DFT results

NiSi [Pnma], randomly placed Co atoms on Ni sites, 12.0 per 100 lattice sites, or 24% of the Ni sites
functional: DFT (PBEsol)
shortest distance from Co to the nearest Co: 2.66 Å
shortest distance from Co to the nearest Ni: 2.63 Å
shortest distance from Co to the nearest Si: 2.22 Å
shortest distance from Ni to the nearest Ni: 2.62 Å
shortest distance from Ni to the nearest Si: 2.24 Å
shortest distance from Si to the nearest Si: 2.53 Å